Calculated properties

Crystal	Symmetry	Functional	Shear modulus μ [GPa]	Young modulus [GPa]	Poisson's ratio (μ)	Crystal density [g/cm^3]	B [GPa]	Universal elastic anisotropy (A_U)
CsScTe2	No. 166	r2SCAN+rVV10	19.9	49.9	0.25	5.07	33.5	0.98
Y2PdGe	No. 11	r2SCAN	43.9	113	0.28	6.44	86.2	0.59
Y2Ni3IrAs4	No. 115	r2SCAN	37.4	103	0.38	8.57	141	0.73
Ta3W2Mo3	Pmmm	r2SCAN	103	274	0.32	15.1	260	0.22